Simulation summary

## trigonal Al1 Mo1 N1 Ti1 (#164), Ti_Mo⁰ center, 32-atom cell, from the pure elements
SG4 results
remark: doubtful: it includes the strain energy of another functional's geometry
energy of formation: -2.36 eV

## Ti5NbC3N3 (P3m1), neutral Ti-on-Nb antisite, 48-atom cell, from the pure elements
PET-MAD-S 1.6 (machine-learned potential) results
energy of formation: -1.32 eV

## ScHfCu (I4mm), neutral Hf interstitial, 27-atom cell, from the pure elements
r²SCAN+D3(BJ) results
energy of formation: 2.56 eV

## trigonal Mg2 Ni1 O3 (#164), V_O⁰ center (next to 3 Mg and 3 Ni), 54-atom cell, from the pure elements
DFT (PBEsol) results
energy of formation: 4.19 eV

## BiSb2GaTe6 (P1), neutral Te-on-Sb antisite (site 2 of 2), 30-atom cell, from the pure elements
HSE06+D3(BJ) results
remark: doubtful: it includes the strain energy of another functional's geometry
energy of formation: 0.89 eV

## tetragonal Mo2 Nb1 W5 (#139), Nb_Mo⁰ center, 32-atom cell, from the pure elements
r2SCAN meta-GGA results
energy of formation: -0.17 eV

## monoclinic Rh7 Ru5 (#10), V_Ru⁰ center (next to 6 Rh and 6 Ru), 24-atom cell, Ru-rich
DFT (PBEsol) results
energy of formation: 2.58 eV

## D019 Mg3Y (P63/mmc), neutral H interstitial, 24-atom cell, Mg-rich
DFT-LDA results
remark: doubtful: it includes the strain energy of another functional's geometry
energy of formation: -0.79 eV